DFT results

We ran HSE06-D3(BJ)//r²SCAN+rVV10 on pentakis(dimethylamido)tantalum adsorbed on a full inhibitor layer of acetic acid (bound by AcOH + OH* → C2H3O2* + H2O; 3.4 per nm²), less one molecule per cell, on OH-terminated amorphous SiO<sub>2</sub> (4.1 OH nm⁻²) (in-plane cell area 1.45 nm²) (remark: not checked against measurements; one patch of a glass that a learned potential made; the slab has a lower form) and found that its molecular E<sub>ads</sub>, negative for exothermic adsorption is -0.89 eV. When MoCl5 adsorbed on a full inhibitor layer of iodoethane (bound by EtI + H* → C2H5* + HI; 4.5 per nm²), less one molecule per cell, on OH-terminated amorphous Al<sub>2</sub>O<sub>3</sub> (7.2 OH nm⁻²) (in-plane cell area 1.11 nm²) is calculated with r²SCAN+rVV10 (remark: not checked against measurements; a better pose may have been missed; one patch of a glass that a learned potential made; the slab has a lower form), the molecular E<sub>ads</sub>, negative for exothermic adsorption is -0.72 eV.